Relaxed structures from a DFT study of Mn substituting for Ni at the (111) twin boundary in MnP-type NiSi

They can include metastable forms and reference structures, such as a clean host or a free molecule. Learned potentials proposed many of the starting structures, and made any amorphous part.

A slab (MnNi119Si120, net moment 4 μB), relaxed in r2SCAN with the first 42 atoms held:
240
Lattice="10.3848 6.2326 0 -7.9396 6.2326 0 0 0 37.08" pbc="T T F"
Si -6.46 6.604 17.323
Si -0.352 6.603 17.323
Si 5.756 6.603 17.323
Ni -4.723 5.061 17.432
Ni 1.385 5.062 17.432
Ni 7.494 5.061 17.432
Si -2.501 4.282 17.643
Si 3.607 4.282 17.643
Si 1.776 10.515 17.643
Ni 2.162 2.571 17.686
Si -0.055 3.265 17.675
Ni 0.33 8.804 17.686
Ni 6.438 8.804 17.686
Si -1.886 9.498 17.675
Si 4.222 9.498 17.675
Si -4.05 7.264 17.844
Si 2.059 7.263 17.844
Si 8.167 7.263 17.844
Ni 0.085 1.333 18.978
Ni -0.811 5.036 18.977
Ni 5.298 5.035 18.977
Ni -1.746 7.565 18.978
Ni 4.362 7.565 18.978
Ni 3.466 11.268 18.977
Si -4.04 7.27 20.108
Si 2.068 7.269 20.108
Si 8.176 7.269 20.108
Ni 2.168 2.575 20.275
Si -0.048 3.268 20.272
Si -2.494 4.283 20.309
Si 3.614 4.283 20.309
Ni 0.337 8.808 20.275
Ni 6.445 8.808 20.275
Si -1.879 9.5 20.272
Si 4.229 9.5 20.272
Si 1.783 10.516 20.309
Ni -4.713 5.064 20.511
Ni 1.395 5.064 20.511
Ni 7.504 5.064 20.511
Si -6.449 6.605 20.629
Si -0.341 6.605 20.629
Si 5.767 6.605 20.629
Mn 4.369 4.981 6.404
Ni -0.976 1.009 6.49
Ni -2.798 7.244 6.508
Ni 3.262 7.269 6.507
Ni 2.574 11.158 6.848
Ni -1.709 4.903 6.861
Si 6.631 5.241 7.171
Si -5.629 5.253 7.183
Si 0.47 5.259 7.18
Si 0.709 1.93 7.516
Si -1.8 2.807 7.478
Si 4.317 2.813 7.507
Si -1.12 8.176 7.537
Si 4.987 8.171 7.493
Si 2.479 9.078 7.509
Ni -3.956 3.654 7.61
Ni 2.152 3.652 7.602
Ni 0.332 9.881 7.629
Ni -5.079 7.373 7.87
Ni 1.029 7.384 7.869
Ni 7.131 7.374 7.866
Si -3.357 5.824 8.057
Si 2.731 5.831 8.061
Si 8.865 5.828 8.054
Ni -7.151 6.218 8.808
Ni -1.045 6.222 8.806
Ni 5.039 6.196 8.756
Ni -0.144 3.711 8.915
Ni 5.975 3.724 8.921
Ni 4.144 9.949 8.929
Si -4.013 4.033 9.794
Si 2.091 4.033 9.786
Si 0.268 10.262 9.809
Ni -2.263 2.532 9.914
Ni 3.849 2.539 9.917
Ni 2.022 8.77 9.927
Si 0.001 1.759 10.106
Si -5.475 6.988 10.111
Si 0.631 6.989 10.113
Si 6.723 6.982 10.093
Si -1.825 7.995 10.113
Si 4.285 7.981 10.092
Ni -3.234 6.223 10.319
Ni 2.872 6.223 10.32
Ni 8.973 6.223 10.312
Si -1.514 4.671 10.479
Si 4.599 4.68 10.468
Si 2.765 10.912 10.489
Ni -5.389 4.996 11.284
Ni 0.717 4.992 11.281
Ni 6.822 4.997 11.28
Ni 1.692 2.501 11.526
Ni -0.138 8.733 11.539
Ni 5.965 8.732 11.52
Si -2.164 2.81 12.205
Si 3.951 2.819 12.205
Si 2.118 9.051 12.214
Ni -0.445 1.291 12.435
Ni -2.275 7.528 12.44
Ni 3.832 7.525 12.434
Si -3.673 5.76 12.606
Si 2.433 5.76 12.603
Si 8.541 5.758 12.604
Si -6.137 6.75 12.67
Si -0.029 6.744 12.67
Si 6.079 6.75 12.668
Ni -1.429 4.981 12.789
Ni 4.679 4.987 12.786
Ni 2.852 11.217 12.798
Si 0.279 3.45 13.02
Si -1.553 9.689 13.025
Si 4.56 9.683 13.02
Ni -3.56 3.759 13.736
Ni 2.547 3.76 13.733
Ni 0.716 9.992 13.741
Ni -4.41 7.509 13.988
Ni 1.696 7.507 13.989
Ni 7.805 7.507 13.991
Si -0.323 1.556 14.728
Si -2.154 7.79 14.731
Si 3.953 7.789 14.727
Ni -6.543 6.265 14.981
Ni -0.436 6.263 14.981
Ni 5.671 6.265 14.98
Si -1.846 4.518 15.085
Si 4.263 4.519 15.081
Si 2.432 10.753 15.088
Si -4.31 5.505 15.171
Si 1.798 5.503 15.171
Si 7.906 5.505 15.172
Ni 0.403 3.721 15.304
Ni -1.427 9.955 15.309
Ni 4.679 9.954 15.303
Si 2.116 2.202 15.479
Si 0.283 8.432 15.481
Si 6.391 8.434 15.479
Ni -1.718 2.547 16.219
Ni -3.549 8.781 16.219
Ni 2.559 8.78 16.218
Ni -2.574 6.267 16.496
Ni 3.534 6.266 16.494
Ni 9.642 6.268 16.494
Ni -2.56 6.27 21.451
Ni 3.548 6.27 21.45
Ni 9.656 6.27 21.451
Ni -1.707 2.551 21.734
Ni -3.538 8.784 21.734
Ni 2.57 8.784 21.734
Si 2.128 2.2 22.477
Si 0.296 8.432 22.477
Si 6.404 8.432 22.477
Ni 0.418 3.721 22.634
Ni -1.413 9.954 22.634
Ni 4.695 9.954 22.634
Si -4.299 5.505 22.773
Si 1.809 5.505 22.773
Si 7.917 5.505 22.773
Si -1.832 4.523 22.87
Si 4.276 4.523 22.87
Si 2.445 10.755 22.87
Ni -6.535 6.266 22.979
Ni -0.426 6.266 22.978
Ni 5.682 6.266 22.979
Si -0.311 1.56 23.217
Si -2.142 7.792 23.217
Si 3.966 7.792 23.217
Ni -4.397 7.505 23.961
Ni 1.711 7.505 23.961
Ni 7.819 7.505 23.961
Ni -3.55 3.761 24.211
Ni 2.558 3.761 24.211
Ni 0.727 9.993 24.211
Si 0.297 3.45 24.923
Si -1.534 9.682 24.923
Si 4.574 9.682 24.923
Ni -1.416 4.988 25.171
Ni 4.692 4.988 25.171
Ni 2.86 11.22 25.171
Si -3.661 5.758 25.341
Si 2.447 5.758 25.341
Si 8.556 5.758 25.341
Si -6.113 6.741 25.293
Si -0.004 6.741 25.293
Si 6.104 6.741 25.293
Ni -0.422 1.29 25.507
Ni -2.254 7.522 25.507
Ni 3.855 7.522 25.507
Si -2.145 2.815 25.722
Si 3.963 2.815 25.722
Si 2.132 9.048 25.722
Ni 1.708 2.497 26.434
Ni -0.123 8.73 26.434
Ni 5.985 8.73 26.434
Ni -5.367 4.977 26.662
Ni 0.741 4.977 26.662
Ni 6.849 4.977 26.662
Si -1.504 4.68 27.48
Si 4.604 4.68 27.48
Si 2.773 10.912 27.48
Ni -3.214 6.212 27.618
Ni 2.894 6.212 27.618
Ni 9.003 6.212 27.618
Si 0.032 1.728 27.831
Si -1.799 7.961 27.831
Si 4.309 7.961 27.831
Si -5.475 6.951 27.867
Si 0.633 6.951 27.867
Si 6.741 6.951 27.867
Ni -2.243 2.499 27.985
Ni 3.865 2.499 27.985
Ni 2.034 8.731 27.985
Si -3.955 4.053 28.172
Si 2.153 4.054 28.172
Si 0.322 10.286 28.172
Ni -0.108 3.715 28.952
Ni 6 3.715 28.951
Ni 4.169 9.947 28.951
Ni -7.187 6.202 29.249
Ni -1.079 6.202 29.25
Ni 5.03 6.202 29.249
Si -3.225 5.886 30.005
Si 2.885 5.887 30.007
Si 8.992 5.887 30.006
Ni -5.085 7.357 30.094
Ni 1.022 7.357 30.094
Ni 7.131 7.357 30.094
Si -1.766 2.758 30.346
Si 4.342 2.759 30.346
Ni -3.908 3.614 30.337
Ni 2.2 3.615 30.337
Si 2.511 8.991 30.346
Ni 0.369 9.848 30.337
Si 0.617 1.973 30.392
Si -1.214 8.206 30.392
Si 4.894 8.205 30.392
Si -5.508 5.209 30.597
Si 0.601 5.21 30.597
Si 6.708 5.209 30.597

A slab (MnNi119Si120, net moment 4.2 μB), relaxed in r2SCAN with the first 42 atoms held:
240
Lattice="10.3848 6.2326 0 -7.9396 6.2326 0 0 0 37.08" pbc="T T F"
Si -6.46 6.604 17.323
Si -0.352 6.603 17.323
Si 5.756 6.603 17.323
Ni -4.723 5.061 17.432
Ni 1.385 5.062 17.432
Ni 7.494 5.061 17.432
Si -2.501 4.282 17.643
Si 3.607 4.282 17.643
Si 1.776 10.515 17.643
Ni 2.162 2.571 17.686
Si -0.055 3.265 17.675
Ni 0.33 8.804 17.686
Ni 6.438 8.804 17.686
Si -1.886 9.498 17.675
Si 4.222 9.498 17.675
Si -4.05 7.264 17.844
Si 2.059 7.263 17.844
Si 8.167 7.263 17.844
Ni 0.085 1.333 18.978
Ni -0.811 5.036 18.977
Ni 5.298 5.035 18.977
Ni -1.746 7.565 18.978
Ni 4.362 7.565 18.978
Ni 3.466 11.268 18.977
Si -4.04 7.27 20.108
Si 2.068 7.269 20.108
Si 8.176 7.269 20.108
Ni 2.168 2.575 20.275
Si -0.048 3.268 20.272
Si -2.494 4.283 20.309
Si 3.614 4.283 20.309
Ni 0.337 8.808 20.275
Ni 6.445 8.808 20.275
Si -1.879 9.5 20.272
Si 4.229 9.5 20.272
Si 1.783 10.516 20.309
Ni -4.713 5.064 20.511
Ni 1.395 5.064 20.511
Ni 7.504 5.064 20.511
Si -6.449 6.605 20.629
Si -0.341 6.605 20.629
Si 5.767 6.605 20.629
Mn -2.835 7.094 6.117
Ni -0.944 0.987 6.484
Ni 3.314 7.241 6.499
Ni 4.402 4.926 6.84
Ni -1.736 4.902 6.879
Ni 2.593 11.14 6.862
Si 6.585 5.235 7.181
Si -5.604 5.26 7.154
Si 0.443 5.276 7.152
Si -1.796 2.785 7.437
Si 0.737 1.918 7.517
Si 4.341 2.842 7.494
Si 4.996 8.16 7.534
Si 2.486 9.043 7.472
Ni -3.948 3.642 7.615
Ni 2.152 3.65 7.59
Si -1.134 8.206 7.551
Ni 0.336 9.892 7.618
Ni -5.009 7.37 7.848
Ni 1.024 7.379 7.863
Ni 7.144 7.359 7.866
Si 2.733 5.814 8.038
Si 8.871 5.823 8.05
Si -3.343 5.794 8.125
Ni -7.121 6.223 8.798
Ni -1.054 6.235 8.81
Ni 5.064 6.215 8.808
Ni -0.151 3.72 8.876
Ni 4.143 9.948 8.903
Ni 5.981 3.724 8.952
Si -4.024 4.014 9.804
Si 2.083 4.021 9.778
Si 0.273 10.274 9.799
Ni -2.252 2.532 9.911
Ni 3.851 2.536 9.924
Ni 2.023 8.774 9.911
Si 0.011 1.769 10.092
Si -5.467 6.99 10.114
Si 0.631 6.995 10.109
Si 6.74 6.989 10.11
Si -1.827 7.989 10.124
Si 4.278 7.992 10.105
Ni 2.864 6.22 10.301
Ni 8.987 6.231 10.31
Ni -3.228 6.216 10.361
Si -1.504 4.665 10.473
Si 4.585 4.678 10.489
Si 2.771 10.913 10.473
Ni -5.39 4.997 11.29
Ni 0.721 4.996 11.274
Ni 6.824 4.995 11.28
Ni 1.694 2.503 11.527
Ni -0.137 8.739 11.531
Ni 5.967 8.73 11.535
Si -2.159 2.815 12.203
Si 3.95 2.815 12.211
Si 2.12 9.05 12.203
Ni -0.441 1.297 12.431
Ni 3.833 7.525 12.435
Ni -2.273 7.525 12.451
Si -3.678 5.759 12.624
Si 2.436 5.758 12.598
Si 8.545 5.762 12.599
Si -0.027 6.749 12.665
Si 6.081 6.745 12.669
Si -6.137 6.752 12.672
Ni -1.428 4.985 12.784
Ni 4.682 4.983 12.795
Ni 2.851 11.218 12.787
Si 0.282 3.456 13.018
Si -1.548 9.686 13.027
Si 4.557 9.685 13.026
Ni -3.558 3.755 13.739
Ni 2.547 3.76 13.737
Ni 0.72 9.994 13.734
Ni -4.41 7.51 13.995
Ni 1.699 7.508 13.986
Ni 7.807 7.507 13.988
Si -0.322 1.558 14.725
Si -2.152 7.792 14.737
Si 3.954 7.788 14.729
Ni -6.544 6.265 14.981
Ni -0.436 6.266 14.979
Ni 5.673 6.263 14.98
Si -1.843 4.52 15.083
Si 4.262 4.519 15.087
Si 2.433 10.752 15.083
Si -4.31 5.503 15.174
Si 1.798 5.505 15.169
Si 7.909 5.505 15.169
Ni 0.403 3.723 15.304
Ni -1.426 9.957 15.309
Ni 4.681 9.952 15.309
Si 2.114 2.203 15.481
Si 0.286 8.435 15.478
Si 6.392 8.431 15.48
Ni -1.717 2.548 16.217
Ni -3.549 8.781 16.221
Ni 2.559 8.78 16.218
Ni -2.573 6.267 16.497
Ni 3.534 6.267 16.495
Ni 9.643 6.268 16.494
Ni -2.56 6.27 21.451
Ni 3.548 6.269 21.451
Ni 9.656 6.27 21.451
Ni -1.707 2.551 21.734
Ni -3.539 8.784 21.734
Ni 2.569 8.784 21.734
Si 2.128 2.2 22.477
Si 0.296 8.432 22.477
Si 6.404 8.432 22.477
Ni 0.418 3.721 22.634
Ni -1.413 9.954 22.634
Ni 4.695 9.954 22.634
Si -4.299 5.505 22.773
Si 1.809 5.505 22.773
Si 7.917 5.505 22.773
Si -1.832 4.523 22.87
Si 4.276 4.523 22.87
Si 2.445 10.755 22.87
Ni -6.535 6.266 22.978
Ni -0.427 6.266 22.978
Ni 5.681 6.266 22.978
Si -0.311 1.559 23.217
Si -2.143 7.792 23.217
Si 3.965 7.792 23.216
Ni -4.397 7.505 23.961
Ni 1.711 7.505 23.961
Ni 7.819 7.505 23.961
Ni -3.55 3.761 24.211
Ni 2.558 3.761 24.211
Ni 0.726 9.993 24.211
Si 0.297 3.45 24.923
Si -1.534 9.682 24.923
Si 4.574 9.682 24.923
Ni -1.416 4.988 25.171
Ni 4.691 4.987 25.171
Ni 2.86 11.22 25.171
Si -3.661 5.758 25.341
Si 2.447 5.758 25.341
Si 8.555 5.758 25.341
Si -6.113 6.741 25.293
Si -0.005 6.741 25.293
Si 6.104 6.741 25.293
Ni -0.422 1.29 25.507
Ni -2.254 7.522 25.507
Ni 3.854 7.522 25.507
Si -2.145 2.815 25.722
Si 3.963 2.815 25.722
Si 2.131 9.047 25.722
Ni 1.708 2.497 26.434
Ni -0.124 8.729 26.434
Ni 5.985 8.729 26.433
Ni -5.367 4.977 26.662
Ni 0.741 4.977 26.662
Ni 6.849 4.977 26.662
Si -1.504 4.68 27.48
Si 4.604 4.679 27.48
Si 2.773 10.912 27.48
Ni -3.214 6.212 27.618
Ni 2.894 6.211 27.619
Ni 9.002 6.212 27.618
Si 0.032 1.728 27.831
Si -1.8 7.961 27.831
Si 4.309 7.96 27.83
Si -5.475 6.951 27.866
Si 0.632 6.951 27.867
Si 6.741 6.951 27.866
Ni -2.243 2.498 27.985
Ni 3.865 2.498 27.985
Ni 2.034 8.731 27.985
Si -3.955 4.053 28.171
Si 2.152 4.054 28.173
Si 0.322 10.286 28.172
Ni -0.108 3.715 28.952
Ni 6 3.714 28.951
Ni 4.169 9.946 28.951
Ni -7.187 6.201 29.249
Ni 5.029 6.201 29.248
Ni -1.079 6.203 29.25
Si -3.226 5.884 30.004
Si 2.885 5.888 30.008
Si 8.992 5.886 30.006
Ni -5.085 7.356 30.093
Ni 1.022 7.357 30.093
Ni 7.13 7.356 30.093
Si -1.766 2.757 30.346
Si 4.341 2.759 30.345
Ni -3.909 3.613 30.336
Ni 2.199 3.615 30.338
Si 2.511 8.99 30.346
Ni 0.37 9.848 30.336
Si 0.617 1.972 30.392
Si -1.214 8.207 30.392
Si 4.893 8.203 30.393
Si -5.509 5.208 30.597
Si 0.601 5.21 30.597
Si 6.708 5.208 30.596

A slab (MnNi119Si120, net moment 4.2 μB), relaxed in r2SCAN with the first 42 atoms held:
240
Lattice="10.3848 6.2326 0 -7.9396 6.2326 0 0 0 37.08" pbc="T T F"
Si -6.46 6.604 17.323
Si -0.352 6.603 17.323
Si 5.756 6.603 17.323
Ni -4.723 5.061 17.432
Ni 1.385 5.062 17.432
Ni 7.494 5.061 17.432
Si -2.501 4.282 17.643
Si 3.607 4.282 17.643
Si 1.776 10.515 17.643
Ni 2.162 2.571 17.686
Si -0.055 3.265 17.675
Ni 0.33 8.804 17.686
Ni 6.438 8.804 17.686
Si -1.886 9.498 17.675
Si 4.222 9.498 17.675
Si -4.05 7.264 17.844
Si 2.059 7.263 17.844
Si 8.167 7.263 17.844
Ni 0.085 1.333 18.978
Ni -0.811 5.036 18.977
Ni 5.298 5.035 18.977
Ni -1.746 7.565 18.978
Ni 4.362 7.565 18.978
Ni 3.466 11.268 18.977
Si -4.04 7.27 20.108
Si 2.068 7.269 20.108
Si 8.176 7.269 20.108
Ni 2.168 2.575 20.275
Si -0.048 3.268 20.272
Si -2.494 4.283 20.309
Si 3.614 4.283 20.309
Ni 0.337 8.808 20.275
Ni 6.445 8.808 20.275
Si -1.879 9.5 20.272
Si 4.229 9.5 20.272
Si 1.783 10.516 20.309
Ni -4.713 5.064 20.511
Ni 1.395 5.064 20.511
Ni 7.504 5.064 20.511
Si -6.449 6.605 20.629
Si -0.341 6.605 20.629
Si 5.767 6.605 20.629
Ni -1.01 0.981 6.475
Ni 3.316 7.269 6.564
Ni -2.841 7.397 6.55
Ni -1.707 4.921 6.854
Ni 2.579 11.16 6.871
Si 0.481 5.246 7.196
Si -5.624 5.274 7.203
Si 6.634 5.236 7.269
Si -1.803 2.812 7.445
Si 0.683 1.875 7.514
Si -1.087 8.182 7.534
Si 4.991 8.23 7.538
Si 2.484 9.059 7.505
Si 4.255 2.949 7.586
Ni 2.095 3.598 7.627
Ni -3.939 3.684 7.607
Ni 0.335 9.899 7.62
Ni 7.117 7.38 7.825
Ni 1.063 7.346 7.887
Ni -5.079 7.395 7.892
Si 2.815 5.7 7.977
Si -3.348 5.865 8.031
Si 8.892 5.852 8.101
Ni 5.02 6.198 8.681
Ni -7.144 6.205 8.842
Ni -1.043 6.228 8.798
Ni -0.165 3.689 8.908
Ni 5.98 3.725 8.939
Ni 4.151 9.964 8.941
Si -4.002 4.047 9.79
Si 2.089 4.016 9.791
Si 0.277 10.263 9.812
Ni -2.268 2.527 9.905
Ni 2.03 8.759 9.933
Ni 3.865 2.533 9.957
Si 0 1.757 10.123
Si -5.469 6.999 10.127
Si 0.635 6.979 10.114
Si 6.726 6.963 10.06
Si -1.812 7.99 10.116
Si 4.281 7.977 10.085
Ni -3.227 6.224 10.316
Ni 2.869 6.211 10.27
Ni 8.989 6.217 10.357
Si -1.513 4.669 10.473
Si 4.602 4.698 10.456
Si 2.761 10.891 10.503
Ni -5.39 4.997 11.277
Ni 0.716 4.983 11.281
Ni 6.829 4.995 11.289
Ni 1.693 2.504 11.54
Ni -0.133 8.73 11.54
Ni 5.965 8.723 11.503
Si -2.165 2.803 12.197
Si 3.955 2.826 12.224
Si 2.123 9.047 12.22
Ni -2.274 7.527 12.442
Ni 3.836 7.519 12.425
Ni -0.44 1.291 12.452
Si -3.676 5.759 12.604
Si 2.436 5.757 12.585
Si 8.541 5.76 12.624
Si -6.133 6.748 12.675
Si -0.029 6.737 12.666
Si 6.085 6.751 12.659
Ni -1.433 4.978 12.783
Ni 4.682 4.993 12.78
Ni 2.851 11.216 12.8
Si 0.276 3.45 13.029
Si -1.549 9.688 13.03
Si 4.565 9.681 13.012
Ni -3.559 3.755 13.731
Ni 2.547 3.764 13.737
Ni 0.717 9.99 13.743
Ni -4.407 7.507 13.994
Ni 1.698 7.503 13.984
Ni 7.804 7.51 13.991
Si -0.323 1.559 14.737
Si -2.152 7.791 14.732
Si 3.952 7.788 14.723
Ni -6.544 6.265 14.981
Ni -0.436 6.263 14.978
Ni 5.671 6.267 14.976
Si -1.846 4.517 15.081
Si 4.266 4.521 15.08
Si 2.432 10.752 15.09
Si -4.31 5.5 15.169
Si 1.8 5.505 15.17
Si 7.906 5.507 15.175
Ni 0.404 3.724 15.31
Ni -1.424 9.954 15.314
Ni 4.68 9.952 15.3
Si 2.116 2.203 15.48
Si 0.287 8.43 15.48
Si 6.392 8.435 15.479
Ni -1.718 2.548 16.221
Ni -3.549 8.782 16.218
Ni 2.561 8.779 16.218
Ni -2.575 6.266 16.492
Ni 3.536 6.267 16.494
Ni 9.645 6.268 16.5
Ni -2.561 6.27 21.45
Ni 3.547 6.268 21.453
Ni 9.655 6.271 21.452
Ni -1.707 2.55 21.734
Ni -3.539 8.784 21.735
Ni 2.569 8.784 21.734
Si 2.13 2.2 22.48
Si 0.294 8.433 22.474
Si 6.404 8.434 22.477
Ni 0.419 3.718 22.637
Ni -1.416 9.955 22.636
Ni 4.694 9.956 22.636
Si -4.3 5.511 22.774
Si 1.809 5.501 22.774
Si 7.917 5.506 22.773
Si -1.833 4.521 22.864
Si 4.276 4.521 22.878
Si 2.444 10.758 22.866
Ni -6.533 6.268 22.978
Ni -0.426 6.264 22.973
Ni 5.682 6.265 22.978
Si -0.314 1.556 23.221
Si -2.142 7.793 23.217
Si 3.967 7.793 23.215
Ni -4.396 7.51 23.969
Ni 1.711 7.507 23.956
Ni 7.817 7.504 23.96
Ni -3.552 3.764 24.21
Ni 2.562 3.757 24.222
Ni 0.728 9.994 24.206
Si 0.3 3.444 24.925
Si -1.54 9.686 24.923
Si 4.572 9.68 24.921
Ni -1.412 4.983 25.158
Ni 4.686 4.984 25.185
Ni 2.865 11.221 25.162
Si -3.654 5.762 25.34
Si 2.444 5.76 25.328
Si 8.555 5.755 25.345
Si -6.114 6.748 25.296
Si -0.006 6.741 25.283
Si 6.101 6.74 25.291
Ni -0.428 1.285 25.517
Ni -2.25 7.525 25.505
Ni 3.854 7.523 25.503
Si -2.147 2.814 25.719
Si 2.129 9.05 25.724
Si 3.962 2.81 25.757
Ni 1.708 2.5 26.447
Ni -0.124 8.731 26.421
Ni 5.983 8.731 26.431
Ni -5.364 4.982 26.652
Ni 0.742 4.98 26.657
Ni 6.845 4.979 26.663
Si -1.51 4.675 27.46
Si 4.62 4.676 27.505
Si 2.774 10.924 27.469
Ni -3.215 6.221 27.618
Ni 2.899 6.214 27.59
Ni 8.991 6.213 27.639
Si 0.026 1.724 27.835
Si 0.632 6.962 27.842
Si -1.811 7.982 27.829
Si 4.305 7.961 27.829
Si -5.473 6.954 27.867
Si 6.736 6.952 27.868
Ni -2.248 2.502 27.983
Ni 3.858 2.517 28.044
Ni 2.024 8.745 27.989
Si -3.955 4.059 28.159
Si 2.149 4.066 28.187
Si 0.307 10.284 28.163
Ni -0.101 3.718 28.927
Ni 4.178 9.953 28.928
Ni 6.012 3.72 28.996
Ni -1.065 6.182 29.207
Ni 5.039 6.219 29.246
Ni -7.189 6.201 29.252
Si 2.81 5.953 29.922
Si -3.218 5.885 29.988
Si 8.983 5.858 30.015
Ni -5.1 7.326 30.104
Ni 7.154 7.35 30.082
Ni 1.008 7.357 30.087
Si -1.739 2.749 30.334
Ni -3.877 3.619 30.324
Ni 0.407 9.824 30.309
Si 0.632 1.986 30.389
Ni 2.225 3.625 30.364
Si -1.178 8.173 30.366
Si 4.924 8.233 30.394
Si 2.54 8.961 30.35
Si -3.537 8.829 30.463
Si -5.51 5.179 30.598
Si 0.567 5.194 30.612
Si 6.752 5.204 30.754
Mn 4.459 4.832 31.414
